Computed values

With r2SCAN+rVV10, we obtain for non-crystalline Al29.1Y8.6La7.7O27.3N27.3 (remark: a learned potential made the glass) a density of 4.290 g/cm³, a Young's modulus of 139 GPa, a mean coordination of the cations of 4.79, a mean bond length of 2.120 Å and a formation energy of -2.41 eV/atom.

With DFT (r2SCAN), we obtain for a-Co-B-Fe (16 at.% B and 15 at.% Fe, balance Co) (remark: a learned potential made the glass) a density of 8.274 g/cm³, a mean coordination of 12.2, a mean bond length of 2.439 Å and a formation energy of 0.0390 eV/atom.